Relaxed structures from a DFT study of these cases:
- a Ga vacancy with added 2 H near the interface of amorphous Al2O3 on amorphous InGaZnO4
- a Ga vacancy near the interface of amorphous Al2O3 on amorphous InGaZnO4

They can include metastable forms and reference structures, such as a clean host or a free molecule. Learned potentials proposed many of the starting structures, and made any amorphous part.

A periodic cell (Al52Ga19H2In20O158Zn20, charge +4, net moment 3 μB), relaxed in HSE06:
271
Lattice="11 0 0 0 11 0 0 0 25.6374" pbc="T T T"
O 7.528 9.497 0.22
O 0.218 9.926 0.219
Ga 8.268 3.754 0.283
In 2.552 3.929 0.514
O 5.642 7.196 0.613
Zn 6.893 0.26 0.709
Zn 3.52 0.532 0.676
Ga 5.647 5.315 1.049
In 9.361 9.101 0.997
O 8.973 5.277 1.143
In 10.925 6.141 1.112
In 3.533 7.512 1.067
O 1.357 7.732 1.114
O 5.797 3.243 1.181
O 3.796 5.386 1.323
O 9.036 2.632 1.573
Zn 10.928 2.89 1.597
O 0.382 0.971 1.73
O 3.1 2.175 1.738
O 3.256 9.908 1.728
Zn 1.394 9.664 1.807
O 0.9 4.442 2.158
O 5.743 0.311 2.372
O 9.589 7.549 2.449
O 8.72 10.603 2.448
Ga 5.578 2.125 2.555
O 6.333 5.577 2.846
Zn 8.393 5.84 2.94
Ga 10.289 0.325 3.034
O 4.257 7.732 3.048
Zn 8.646 2.877 3.396
Ga 2.732 1.985 3.509
O 0.323 9.751 3.464
O 1.002 6.705 3.637
In 4.168 9.897 3.589
O 6.974 2.144 3.829
Ga 10.692 7.97 3.844
Zn 4.906 4.712 3.898
Ga 1.326 4.88 3.91
O 4.478 2.701 3.974
In 7.303 10.961 4.085
Zn 2.828 7.104 4.168
In 5.996 7.378 4.201
O 9.978 1.463 4.444
O 1.535 3.001 4.425
O 9.251 4.415 4.362
O 5.982 9.423 4.425
O 2.841 0.43 4.512
O 3.141 5.184 4.528
O 7.907 6.87 4.855
O 2.879 8.79 5.085
Zn 1.398 9.986 5.097
Zn 10.676 3.227 5.352
Ga 5.751 2.476 5.452
O 6.124 4.308 5.532
O 8.627 10.132 5.529
O 10.589 8.142 5.635
O 0.722 4.91 5.828
O 6.529 0.919 5.944
In 8.148 5.063 5.984
O 5.13 6.977 6.078
In 2.597 3.943 6.268
In 9.827 0.543 6.423
In 8.63 8.216 6.396
Zn 2.85 0.851 6.59
Zn 0.292 6.596 6.636
O 4.261 2.528 6.719
O 0.759 10.657 6.806
In 3.672 8.14 6.919
O 9.797 2.62 7.035
Zn 5.455 5.375 7.14
O 4.1 10.34 7.18
O 1.743 2.378 7.343
O 9.375 6.329 7.306
O 3.481 5.275 7.59
O 1.663 7.699 7.572
In 6.574 10.713 7.555
O 7.109 8.711 7.715
O 7.337 4.503 7.885
O 8.543 0.456 8.121
Ga 0.88 9.271 8.06
Ga 4.476 2.335 8.548
In 8.106 2.587 8.513
O 6.189 1.753 8.728
In 0.262 2.962 8.661
O 10.172 9.09 8.765
Zn 8.739 5.5 8.972
O 4.222 8.308 9.027
Ga 4.032 10.233 9.022
O 5.375 5.99 9.309
O 3.54 0.983 9.363
Ga 3.458 5.195 9.371
In 6.274 8.034 9.512
O 2.033 9.736 9.492
O 9.515 3.784 9.619
H 5.954 5.301 9.648
O 0.058 1.185 9.71
O 5.858 10.217 9.67
O 4.221 3.565 9.933
O 1.661 4.074 9.912
In 9.475 10.955 9.937
Zn 1.778 0.55 10.13
O 8.061 7.077 10.106
Ga 9.713 7.996 10.153
Zn 2.886 8.246 10.478
Zn 6.269 0.958 10.57
O 8.152 1.459 10.597
O 2.744 6.339 10.729
O 10.428 6.554 10.96
Ga 2.851 3.085 11.134
O 9.637 9.438 11.356
H 3.113 5.887 11.537
In 0.822 5.198 11.562
O 2.209 1.52 11.742
In 9.186 2.717 11.821
O 5.818 5.784 11.972
Zn 8.676 6.274 12.026
O 6.119 8.489 12.062
O 3.404 9.211 12.062
O 5.329 1.055 12.234
O 10.966 3.507 12.372
O 2.898 4.429 12.383
O 8.22 4.507 12.421
O 4.972 6.298 12.636
Zn 5.026 10.184 12.58
O 10.166 0.98 12.889
Ga 0.955 1.377 13.076
Ga 9.855 9.117 13.16
O 8.478 7.793 13.286
O 0.598 8.323 13.4
Ga 2.176 9.31 13.362
O 0.43 5.637 13.616
Ga 6.003 1.942 13.663
O 7.836 2.179 13.764
O 5.832 3.767 13.893
Zn 3.949 4.249 13.943
Ga 6.87 8.384 13.959
O 1.628 10.899 14.013
Al 7.745 4.057 14.062
Al 0.062 4.009 14.185
O 6.342 10.133 14.159
O 1.12 2.603 14.371
Al 0.59 7.01 14.635
O 9.56 9.939 14.743
In 9.331 1.044 14.87
O 9.425 3.801 14.907
O 7.472 5.611 14.998
O 3.164 9.124 14.969
O 4.153 5.781 15.339
O 5.742 7.618 15.29
O 5.355 1.429 15.372
O 2.048 6.796 15.537
Al 3.729 7.548 15.589
O 3.2 3.494 15.726
O 10.251 7.245 15.717
Al 2.097 10.459 15.743
Al 6.226 10.921 15.741
Al 5.864 5.728 15.833
O 0.742 4.322 16.046
Al 1.403 2.538 16.125
Al 2.434 5.11 16.121
Al 8.664 6.487 16.068
O 7.847 0.337 16.279
O 2.349 1.073 16.331
O 8.18 8.241 16.313
Al 9.899 8.981 16.25
Al 4.666 2.743 16.433
O 0.602 9.646 16.354
O 10.571 1.911 16.469
Al 9.744 3.546 16.73
O 5.795 4.112 16.706
O 5.535 9.726 16.822
Al 6.561 8.224 17.002
O 8.907 5.14 17.202
O 8.064 2.812 17.303
O 6.651 6.393 17.387
O 3.93 7.689 17.39
O 2.797 10.166 17.603
Al 7.269 4.343 17.663
Al 7.895 1.159 17.843
O 2.511 5.276 17.863
O 4.33 2.003 17.96
O 1.573 2.642 18.046
Al 4.247 9.337 17.95
Al 1.046 9.611 18.073
Al 2.675 1.112 18.173
O 10.16 9.119 18.396
O 10.333 3.527 18.504
Al 2.729 6.895 18.473
O 1.377 7.984 18.591
O 6.471 0.524 18.662
Al 10.911 1.807 18.667
Al 1.151 4.339 18.678
O 0.935 0.236 18.792
O 9.36 0.817 18.751
O 6.748 8.502 18.752
O 0.111 5.773 18.855
Al 9.457 5.074 19.233
Al 7.205 6.78 19.202
O 8.948 6.867 19.312
Al 10.694 7.449 19.265
O 7.466 4.779 19.356
Al 5.135 1.524 19.511
Al 9.479 10.289 19.626
O 4.561 9.348 19.691
O 3.379 0.875 19.869
Al 6.386 9.97 19.859
O 3.466 6.745 20.037
O 0.482 1.924 20.427
O 1.864 4.28 20.367
O 5.946 6.398 20.39
O 5.996 2.822 20.469
O 8.014 10.187 20.516
Al 0.987 0.205 20.713
Al 6.136 4.633 20.841
Al 4.865 7.766 20.838
O 2.074 9.775 20.826
O 5.586 0.369 20.91
O 9.774 4.733 20.943
O 0.117 7.487 20.982
O 10.476 10.334 21.027
Al 3.76 10.473 20.991
Al 2.942 5.48 21.142
Al 1.282 3.017 21.492
O 6.225 8.808 21.477
O 4.366 4.564 21.675
Al 6.604 1.69 21.843
Al 0.05 5.806 21.83
Al 1.658 8.198 21.782
O 3.604 8.317 22.031
O 1.81 6.315 22.196
Al 7.605 9.655 22.162
O 8.26 2.374 22.253
O 7.182 4.871 22.325
Al 8.873 4.226 22.405
O 0.982 0.481 22.514
O 2.664 2.465 22.509
O 0.415 3.996 22.638
O 3.858 10.972 22.77
Al 4.12 3.354 22.943
Al 10.602 10.252 22.851
O 7.006 0.14 23.027
O 9.07 9.098 22.985
O 5.585 2.387 23.145
O 9.76 5.957 23.079
Al 2.442 0.862 23.314
O 0.762 8.881 23.265
O 5.026 6.508 23.538
Al 6.56 5.791 23.715
Al 4.132 7.966 23.657
Al 5.349 10.883 23.745
Al 9.259 7.477 23.752
Al 8.674 1.73 23.867
O 9.985 0.554 24.163
O 9.305 3.559 24.216
O 7.567 7.192 24.199
O 5.348 9.174 24.246
Al 0.092 3.933 24.332
O 4.028 3.467 24.706
O 2.818 8.1 24.789
O 2.119 0.528 24.97
Al 5.689 2.651 25.037
Al 1.018 8.415 25.001
O 6.662 4.641 25.109
O 7.473 1.987 25.173
O 0.989 5.137 25.219
O 10.253 7.668 25.208
Al 6.523 8.243 25.189
O 5.176 0.827 25.253
O 0.587 2.579 25.341
Al 0.41 0.751 25.482

A periodic cell (Al52Ga19H2In20O158Zn20, charge +4, net moment 1 μB), relaxed in HSE06:
271
Lattice="11 0 0 0 11 0 0 0 25.6374" pbc="T T T"
O 7.534 9.492 0.218
O 0.224 9.921 0.22
Ga 8.276 3.749 0.282
In 2.56 3.926 0.517
O 5.646 7.196 0.614
Zn 6.893 0.254 0.698
Zn 3.523 0.529 0.676
Ga 5.656 5.314 1.043
In 9.367 9.095 0.998
O 8.981 5.275 1.139
In 10.932 6.136 1.112
In 3.538 7.507 1.068
O 1.362 7.726 1.115
O 5.802 3.237 1.177
O 3.806 5.38 1.332
O 9.046 2.631 1.573
Zn 10.939 2.888 1.601
O 0.388 0.967 1.733
O 3.099 2.17 1.738
O 3.261 9.903 1.729
Zn 1.398 9.656 1.809
O 0.911 4.443 2.163
O 5.746 0.3 2.364
O 8.733 10.593 2.45
Ga 5.593 2.114 2.547
O 9.601 7.543 2.451
O 6.344 5.576 2.838
Zn 8.404 5.835 2.936
Ga 10.3 0.317 3.038
O 4.262 7.726 3.05
Zn 8.662 2.869 3.4
Ga 2.741 1.985 3.512
O 0.335 9.743 3.472
In 4.178 9.894 3.587
O 1.01 6.702 3.654
O 6.99 2.126 3.817
Zn 4.907 4.706 3.876
Ga 1.337 4.877 3.919
Ga 10.694 7.966 3.854
O 4.49 2.696 3.963
In 7.313 10.951 4.081
Zn 2.834 7.106 4.175
In 6.007 7.37 4.194
O 9.989 1.455 4.449
O 1.547 3.004 4.429
O 9.281 4.408 4.357
O 5.991 9.416 4.423
O 2.854 0.43 4.517
O 3.156 5.186 4.545
O 7.919 6.864 4.854
O 2.898 8.792 5.096
Zn 1.415 9.989 5.098
Ga 5.758 2.468 5.439
Zn 10.704 3.21 5.362
O 6.158 4.291 5.491
O 8.633 10.121 5.525
O 10.582 8.135 5.645
O 0.738 4.909 5.847
O 6.535 0.915 5.941
In 8.176 5.054 5.974
O 5.161 6.972 6.082
In 2.614 3.967 6.301
In 9.82 0.536 6.428
In 8.621 8.213 6.407
Zn 2.855 0.858 6.594
Zn 0.293 6.596 6.642
O 4.269 2.537 6.715
O 0.761 10.656 6.803
In 3.694 8.127 6.925
O 9.785 2.619 7.033
Zn 5.503 5.342 7.09
O 4.129 10.338 7.194
O 1.742 2.387 7.336
O 9.372 6.319 7.31
O 3.571 5.277 7.619
O 1.674 7.696 7.563
In 6.539 10.712 7.555
O 7.109 8.721 7.738
O 7.305 4.516 7.871
O 8.523 0.453 8.118
Ga 0.882 9.265 8.052
Ga 4.458 2.336 8.548
In 8.083 2.582 8.508
O 6.17 1.745 8.731
In 0.245 2.945 8.665
O 10.173 9.083 8.759
Zn 8.721 5.499 8.973
O 4.22 8.281 9.033
Ga 4.009 10.218 9.037
O 3.518 0.98 9.349
Ga 3.619 5.265 9.404
O 5.431 6.015 9.482
O 2.036 9.727 9.483
O 9.476 3.776 9.614
In 6.28 8.062 9.552
O 0.052 1.155 9.689
O 5.829 10.209 9.706
H 6.029 5.324 9.781
O 4.203 3.563 9.932
O 1.588 4.022 9.938
In 9.456 10.95 9.933
Zn 1.77 0.538 10.146
O 8.061 7.076 10.109
Ga 9.709 7.997 10.15
Zn 2.868 8.219 10.482
Zn 6.25 0.956 10.58
O 8.133 1.451 10.597
O 2.74 6.307 10.719
O 10.415 6.56 10.967
Ga 2.809 3.1 11.112
O 9.617 9.436 11.354
In 0.778 5.178 11.538
H 3.041 5.787 11.54
O 2.198 1.528 11.746
In 9.149 2.712 11.83
Zn 8.659 6.278 12.028
O 3.347 9.261 12.027
O 6.103 8.438 12.1
O 5.318 1.03 12.244
O 5.59 5.821 12.228
O 10.924 3.504 12.383
O 2.912 4.457 12.363
O 8.171 4.514 12.409
O 4.935 6.78 12.475
Zn 5 10.153 12.586
O 10.155 0.971 12.886
Ga 0.941 1.383 13.074
Ga 9.852 9.113 13.158
O 8.504 7.774 13.316
O 0.591 8.323 13.394
Ga 2.154 9.327 13.353
O 0.436 5.634 13.604
Ga 5.997 1.925 13.662
O 7.832 2.178 13.758
O 5.822 3.749 13.901
Zn 3.944 4.24 13.931
Ga 6.893 8.391 13.963
O 1.606 10.908 14.021
Al 7.727 4.059 14.059
Al 0.05 4.013 14.184
O 6.349 10.136 14.153
O 1.121 2.615 14.362
Al 0.591 7.007 14.622
O 9.556 9.935 14.744
In 9.327 1.036 14.867
O 9.412 3.814 14.904
O 3.164 9.132 14.949
O 7.463 5.611 14.996
O 4.159 5.79 15.296
O 5.75 7.626 15.292
O 5.352 1.425 15.375
O 2.05 6.8 15.525
Al 3.731 7.555 15.572
O 3.2 3.501 15.718
O 10.261 7.241 15.715
Al 2.095 10.463 15.739
Al 6.226 10.919 15.739
Al 5.859 5.737 15.833
O 0.736 4.327 16.041
Al 8.672 6.484 16.05
Al 1.396 2.542 16.118
Al 2.428 5.114 16.108
Al 9.904 8.976 16.249
O 7.846 0.339 16.277
O 2.346 1.079 16.327
O 8.185 8.234 16.314
Al 4.664 2.747 16.427
O 0.603 9.646 16.352
O 10.565 1.916 16.455
Al 9.734 3.548 16.726
O 5.786 4.12 16.704
O 5.538 9.726 16.821
Al 6.563 8.223 17
O 8.903 5.146 17.199
O 8.056 2.819 17.3
O 6.639 6.393 17.393
O 3.926 7.69 17.376
O 2.798 10.169 17.596
Al 7.263 4.354 17.66
Al 7.894 1.164 17.84
O 2.51 5.279 17.85
Al 4.246 9.336 17.943
O 4.327 2.01 17.956
O 1.568 2.644 18.04
Al 1.047 9.613 18.07
Al 2.675 1.117 18.168
O 10.161 9.12 18.394
O 10.329 3.529 18.499
Al 2.729 6.896 18.463
O 1.379 7.986 18.589
O 6.47 0.528 18.659
O 9.36 0.82 18.747
Al 10.911 1.811 18.668
Al 1.151 4.342 18.67
O 0.935 0.238 18.789
O 6.751 8.504 18.75
O 0.111 5.774 18.852
Al 9.456 5.075 19.23
Al 7.206 6.783 19.201
O 8.949 6.868 19.315
Al 10.695 7.451 19.264
O 7.466 4.78 19.355
Al 5.136 1.528 19.506
Al 9.48 10.292 19.622
O 4.561 9.349 19.685
O 3.378 0.879 19.864
Al 6.387 9.973 19.855
O 3.468 6.745 20.026
O 0.483 1.925 20.426
O 1.867 4.28 20.359
O 5.949 6.4 20.392
O 5.998 2.823 20.467
O 8.015 10.191 20.512
Al 0.989 0.205 20.711
Al 6.139 4.634 20.839
Al 4.864 7.768 20.831
O 2.079 9.776 20.825
O 5.584 0.371 20.905
O 9.778 4.731 20.94
O 0.12 7.488 20.98
O 10.478 10.334 21.024
Al 3.763 10.48 20.984
Al 2.945 5.481 21.134
Al 1.287 3.019 21.488
O 6.224 8.811 21.472
O 4.368 4.566 21.672
Al 6.605 1.69 21.841
Al 0.053 5.805 21.827
Al 1.662 8.197 21.78
O 3.606 8.305 22.03
O 1.812 6.312 22.191
Al 7.607 9.654 22.157
O 8.264 2.372 22.252
O 7.186 4.869 22.323
Al 8.878 4.224 22.403
O 0.985 0.48 22.512
O 2.668 2.465 22.506
O 0.419 3.994 22.636
Al 10.605 10.251 22.849
O 3.859 10.97 22.766
Al 4.123 3.356 22.942
O 7.005 0.137 23.023
O 9.072 9.097 22.98
O 5.588 2.39 23.143
O 9.764 5.956 23.076
Al 2.444 0.861 23.312
O 0.766 8.879 23.264
O 5.03 6.5 23.548
Al 6.567 5.788 23.714
Al 9.264 7.476 23.75
Al 4.134 7.959 23.656
Al 5.35 10.877 23.741
Al 8.68 1.729 23.866
O 9.989 0.55 24.162
O 9.311 3.556 24.214
O 7.571 7.19 24.197
O 5.35 9.17 24.243
Al 0.099 3.928 24.331
O 4.032 3.467 24.705
O 2.822 8.095 24.79
O 2.123 0.525 24.968
Al 5.693 2.647 25.033
Al 1.023 8.412 25
O 6.67 4.638 25.108
O 5.178 0.823 25.248
O 7.478 1.983 25.171
O 0.997 5.131 25.219
O 10.258 7.665 25.207
Al 6.527 8.24 25.186
O 0.591 2.574 25.342
Al 0.415 0.747 25.484

A periodic cell (Al52Ga20In20O158Zn20), relaxed in r2SCAN:
270
Lattice="11 0 0 0 11 0 0 0 25.6374" pbc="T T T"
O 7.534 9.494 0.21
O 0.314 9.916 0.237
Ga 8.314 3.678 0.345
In 2.55 3.855 0.541
O 5.7 7.16 0.697
Zn 6.916 0.252 0.768
Zn 3.632 0.454 0.788
Ga 5.769 5.269 1.02
In 9.396 9.137 0.975
O 8.975 5.275 1.109
In 3.572 7.513 1.139
O 5.833 3.22 1.158
In 10.947 6.119 1.16
O 1.385 7.69 1.151
O 3.886 5.283 1.435
O 9.059 2.652 1.709
Zn 10.936 2.889 1.712
O 0.407 0.966 1.769
O 3.216 2.153 1.834
O 3.281 9.783 1.759
Zn 1.41 9.607 1.889
O 0.982 4.427 2.183
O 5.583 0.284 2.28
O 9.556 7.545 2.396
O 8.732 10.619 2.413
Ga 5.526 2.106 2.542
O 6.358 5.45 2.89
Zn 8.457 5.78 2.943
Ga 10.302 0.311 3.078
O 4.205 7.604 3.139
Zn 4.464 4.795 3.332
O 0.299 9.703 3.488
Ga 2.835 2.01 3.638
Zn 8.669 2.878 3.632
O 7.003 1.998 3.668
O 0.91 6.702 3.682
In 4.194 9.842 3.677
Ga 10.546 7.932 3.867
O 4.584 2.879 4.007
Ga 1.229 4.871 4.008
In 7.283 10.916 4.111
O 9.598 4.498 4.232
In 6.051 7.218 4.227
O 6.092 9.264 4.208
Zn 2.734 7.147 4.302
O 2.947 0.402 4.505
O 10.016 1.458 4.477
O 1.565 2.994 4.465
O 3.063 5.244 4.526
O 8.07 6.845 4.806
O 2.946 8.776 5.266
Zn 1.225 9.613 5.268
Zn 10.844 3.156 5.415
Ga 5.957 2.529 5.461
O 8.681 10.143 5.505
O 5.972 0.696 5.722
O 10.656 8.204 5.657
O 7.712 3.049 5.849
O 0.822 4.922 5.976
In 8.469 5.095 5.964
O 5.276 6.873 6.098
Zn 2.894 0.576 6.521
In 9.849 0.578 6.483
In 2.84 4.244 6.462
In 8.676 8.299 6.58
O 4.913 3.562 6.724
Zn 0.295 6.62 6.726
O 0.816 10.733 6.786
O 10.155 2.628 7.112
In 3.801 7.976 7.142
O 2.7 2.313 7.395
O 9.442 6.418 7.382
O 4.082 10.317 7.431
Zn 5.478 5.473 7.495
O 1.585 7.801 7.642
In 6.303 10.774 7.568
O 7.329 4.782 7.679
O 3.401 5.816 7.718
O 7.077 8.825 7.773
O 8.398 0.586 8.018
In 7.906 2.732 8.01
Ga 0.858 9.412 8.173
Ga 4.301 2.482 8.415
O 6.051 1.789 8.486
O 10.073 9.156 8.66
In 0.016 3.231 8.94
Zn 8.328 5.603 9.092
Zn 2.011 6.399 9.073
O 4.248 8.314 9.193
O 5.913 6.106 9.369
Ga 3.86 10.157 9.359
O 1.527 4.41 9.474
O 1.961 10.003 9.458
O 10.895 1.279 9.633
O 9.039 3.74 9.557
O 3.7 1.124 9.731
In 6.338 8.18 9.669
O 5.804 10.327 9.784
In 9.319 10.962 9.886
O 4.48 3.551 9.981
Zn 1.667 0.764 10.078
Ga 10.011 7.916 10.154
O 0.372 6.768 10.318
O 8.283 7.156 10.252
Zn 6.154 1.154 10.395
Ga 4.671 5.318 10.465
O 7.996 1.245 10.823
O 3.131 6.396 10.762
O 9.792 9.416 11.275
Ga 3.608 2.492 11.369
In 1.389 5.163 11.514
In 9.049 2.809 11.644
O 2.095 1.526 11.749
Ga 4.114 7.648 11.849
O 3.376 9.514 11.845
O 10.876 3.72 12.017
Zn 7.49 6.315 11.983
O 5.83 8.562 11.963
O 5.415 6.026 12.062
O 5.108 1.468 12.171
O 3.162 4.066 12.265
O 8.11 4.559 12.383
Zn 5.01 10.431 12.371
O 10.11 1.223 12.856
Ga 9.774 8.956 13.045
Ga 0.929 1.34 13.104
O 8.251 7.801 13.192
Ga 2.254 9.196 13.309
Zn 4.329 5.006 13.447
O 0.541 8.287 13.36
O 3.248 7.428 13.461
O 0.785 5.512 13.585
Ga 5.914 2.134 13.715
Ga 6.626 8.497 13.717
O 7.754 2.247 13.812
Al 10.952 3.994 13.779
O 5.864 3.927 14.018
O 6.209 10.295 14.017
O 1.472 10.803 13.956
Al 7.75 4.123 14.053
O 1.019 2.711 14.312
Al 0.696 6.948 14.525
O 9.48 9.944 14.547
In 9.273 1.071 14.793
O 9.484 3.959 14.798
O 7.457 5.63 15.035
O 3.098 9.29 15.095
O 5.752 7.684 15.218
O 4.131 5.763 15.33
Al 3.634 7.57 15.297
O 5.278 1.505 15.367
O 10.226 7.212 15.466
O 1.965 6.809 15.705
Al 1.928 10.473 15.688
Al 6.154 10.984 15.654
O 3.058 3.462 15.849
Al 5.829 5.75 15.837
Al 8.689 6.49 16.003
Al 9.868 8.95 15.955
Al 1.373 2.583 16.087
Al 2.459 5.112 16.118
O 7.8 0.326 16.215
O 2.217 1.054 16.311
O 10.517 1.928 16.367
Al 4.578 2.816 16.431
O 0.696 4.309 16.434
O 8.258 8.237 16.383
O 0.444 9.678 16.405
Al 9.851 3.621 16.659
O 5.74 4.148 16.778
O 5.541 9.796 16.792
Al 6.562 8.271 16.926
O 8.07 2.825 17.196
O 8.921 5.172 17.187
O 3.947 7.721 17.279
O 6.625 6.447 17.377
Al 7.288 4.336 17.613
O 2.717 10.206 17.695
Al 7.914 1.176 17.77
Al 4.193 9.358 17.844
O 4.293 1.965 17.937
O 2.599 5.274 17.883
O 1.519 2.569 18.128
Al 0.96 9.603 18.125
Al 2.621 1.087 18.161
Al 2.764 6.932 18.359
O 10.263 3.506 18.532
Al 1.123 4.361 18.482
O 1.386 7.972 18.592
O 6.498 0.573 18.658
O 6.776 8.554 18.714
O 10.211 9.113 18.665
O 9.336 0.84 18.768
Al 10.897 1.833 18.769
O 0.865 0.22 18.898
O 0.094 5.776 18.87
Al 7.207 6.826 19.14
Al 9.455 5.056 19.238
O 7.463 4.749 19.326
Al 10.692 7.454 19.311
O 8.935 6.843 19.381
Al 5.123 1.544 19.479
O 4.566 9.378 19.639
Al 9.499 10.341 19.703
Al 6.4 10.009 19.795
O 3.347 0.915 19.903
O 3.478 6.791 19.97
O 1.854 4.291 20.312
O 5.967 6.421 20.359
O 0.445 1.921 20.542
O 5.992 2.826 20.471
O 8 10.222 20.541
Al 0.991 0.206 20.787
Al 6.169 4.649 20.779
Al 4.859 7.795 20.759
O 5.576 0.381 20.894
O 2.09 9.77 20.887
O 9.79 4.706 20.965
Al 2.951 5.49 21.032
O 0.124 7.472 21.037
Al 3.775 10.508 20.962
O 10.445 10.409 21.153
Al 1.336 3.055 21.469
O 6.213 8.805 21.484
O 4.382 4.602 21.639
Al 6.595 1.683 21.836
Al 0.084 5.775 21.831
Al 1.688 8.171 21.792
O 3.636 8.241 22.046
O 1.857 6.285 22.177
Al 7.608 9.638 22.156
O 8.27 2.346 22.276
O 7.208 4.865 22.298
Al 8.89 4.191 22.406
O 2.71 2.474 22.513
O 1.042 0.445 22.618
O 0.476 3.996 22.663
O 3.891 10.947 22.782
Al 4.144 3.413 22.935
Al 10.636 10.241 22.926
O 6.996 0.117 23.038
O 9.069 9.084 23.025
O 5.62 2.447 23.146
O 9.798 5.926 23.113
O 0.792 8.842 23.302
Al 2.513 0.88 23.364
Al 6.609 5.753 23.709
O 5.043 6.414 23.674
Al 4.15 7.878 23.665
Al 9.29 7.456 23.766
Al 5.364 10.804 23.766
Al 8.71 1.707 23.889
O 10.019 0.537 24.239
O 9.349 3.516 24.234
O 7.593 7.16 24.221
O 5.349 9.103 24.281
Al 0.126 3.941 24.352
O 4.045 3.484 24.718
O 2.854 8.028 24.823
O 2.225 0.586 25.05
Al 5.712 2.626 25.022
Al 1.061 8.373 25.032
O 6.734 4.599 25.092
O 5.2 0.81 25.228
O 7.516 1.951 25.209
O 1.026 5.156 25.235
O 10.28 7.664 25.228
Al 6.548 8.202 25.222
O 0.64 2.602 25.403
Al 0.494 0.755 25.541
